initially bare m-HfO2(-111) at an oxygen replacement density of 1.5 nm⁻², with 2 Br taking the place of each O, reaction O(surface) + 2 HBr(g) → 2 Br(surface) + H2O(g), 1.31 nm² surface cell; RPA@PBEsol//r2SCAN+rVV10 (remark: not checked against measurements); average ΔE of reaction over the coverage range from zero to the present coverage -2.19 eV
F adsorbed on clean Al(110), coverage 4.4 nm⁻², reaction 1/2 F2(g) → F(surface), 0.90 nm² surface cell; r2SCAN+rVV10 (remark: this method missed its lab check; a rebuilt layer, which a real surface needn't reach); average ΔE of reaction over the coverage range from zero to the present coverage -4.72 eV; ΔEr averaged over the coverage interval starting at 2.2 nm⁻² and ending at this coverage -4.91 eV
I adsorbed on clean Cu(110), coverage 1.4 nm⁻², reaction 1/2 I2(g) → I(surface), 0.72 nm² surface cell; RPBE//r2SCAN+rVV10 (remark: r2SCAN+rVV10 missed its lab check); average ΔE of reaction over the coverage range from zero to the present coverage -1.38 eV